LDA gives hexagonal GaInO3 a B0 of 203 GPa.

RPBE predicts that Au2MgSn2Y (P-4m2) (slab: large) has a DFT-RPBE adsorption energy E_ads of H of -0.08 eV.

HSE06 predicts that Ca17O18Pb (P4/mmm) has a calculated fundamental gap including spin–orbit effects of 2.76 eV, a mass density of 3.86 g/cc and an E_hull (compound itself excluded from the hull) of 24 meV per atom.

r2SCAN predicts that the Cu2La2O10Ti3 (100) surface (Cmce) has an ionization potential (IP) of 5.34 eV.